Calculated properties

Ge<sub>3</sub>N<sub>5</sub>Nb (P-3m1, No. 164) / r²SCAN, for the best-conducting or the mean polarisation / photon energy at which transitions between bands give an ε2 of 1 for the best-conducting or the mean polarisation 1.90 eV
TmH2 (Fm-3m) / r²SCAN, for the best-conducting or the mean polarisation / photon energy at which transitions between bands give an ε2 of 1 for the best-conducting or the mean polarisation 2.32 eV / energy of the lowest plasmon for the best-conducting or the mean polarisation 1.82 eV
NaCl-type CPa / r²SCAN+rVV10, for the best-conducting or the mean polarisation / photon energy at which transitions between bands give an ε2 of 1 for the best-conducting or the mean polarisation 0.92 eV
Ba2MoO4 (I4/mmm) / r²SCAN, for the best-conducting or the mean polarisation / photon energy at which transitions between bands give an ε2 of 1 for the best-conducting or the mean polarisation 1.23 eV / energy of the lowest plasmon for the best-conducting or the mean polarisation 0.95 eV
KN<sub>2</sub>O<sub>2</sub>Sc<sub>2</sub>Zr (R-3m, No. 166) / r²SCAN+rVV10, for the best-conducting or the mean polarisation / photon energy at which transitions between bands give an ε2 of 1 for the best-conducting or the mean polarisation 1.60 eV / energy of the lowest plasmon for the best-conducting or the mean polarisation 1.54 eV
H<sub>6</sub>KNi<sub>2</sub>Sr (Fm-3m, No. 225) / r²SCAN, for the best-conducting or the mean polarisation / photon energy at which transitions between bands give an ε2 of 1 for the best-conducting or the mean polarisation 0.33 eV / energy of the lowest plasmon for the best-conducting or the mean polarisation 1.07 eV
Na4Li2GeSbS2 (Pm) / r²SCAN, for the best-conducting or the mean polarisation / photon energy at which transitions between bands give an ε2 of 1 for the best-conducting or the mean polarisation 1.22 eV / energy of the lowest plasmon for the best-conducting or the mean polarisation 0.68 eV
Ca<sub>2</sub>LuSSe<sub>2</sub> (P-3m1, No. 164) / r²SCAN, for the best-conducting or the mean polarisation / photon energy at which transitions between bands give an ε2 of 1 for the best-conducting or the mean polarisation 0.63 eV / energy of the lowest plasmon for the best-conducting or the mean polarisation 1.80 eV